Simulation summary

1. amorphous In-Ga oxide (In:Ga = 2:1), In atom (bonded to 5 O at 2.07 to 2.20 Å), defect-free, quenched sample 6: LAK on r2SCAN geometries (remark: such values missed their lab check, which had only other elements; a learned potential made the glass) C_Q (e²qQ/h) of ¹¹⁵In 227 MHz
2. amorphous In-Ga oxide (In:Ga = 3:1), In atom (bonded to 6 O at 2.10 to 2.27 Å), defect-free, quenched sample 6: LAK on r2SCAN geometries (remark: such values missed their lab check, which had only other elements; a learned potential made the glass) C_Q (e²qQ/h) of ¹¹⁵In 186 MHz
3. amorphous oxide with a metal composition of In:Ga:Zn = 3:2:1, In atom (bonded to 5 O; 3.66 Å from the defect) at an O vacancy with one H 3.5 Å away (charge -1; as H on metal; the missing O was bonded to 1 Ga and 3 Zn; the metals nearest to the vacant site are Zn at 1.5 Å, Ga at 1.7 Å, Zn at 2.0 Å, In at 3.3 Å and Ga at 3.5 Å): LAK on r2SCAN geometries (remark: such values missed their lab check, which had only other elements; a learned potential made the glass; metals trap two of the electrons, and in HSE06 such forms are almost never as stable as charge +1) C_Q (e²qQ/h) of ¹¹⁵In 55 MHz
4. indium zinc oxide (amorphous, 5 In per 1 Zn), In atom (bonded to 6 O; 3.49 Å from the defect) at an O vacancy (charge 0; the missing O was bonded to 3 In and 1 Zn; nearest metals In at 2.0 Å, In at 2.2 Å, In at 2.5 Å, Zn at 3.3 Å and In at 3.5 Å): HSE06 on r2SCAN geometries (remark: such values missed their lab check, which had only other elements; a learned potential made the glass; it may ionize in a larger cell) C_Q (e²qQ/h) of ¹¹⁵In 299 MHz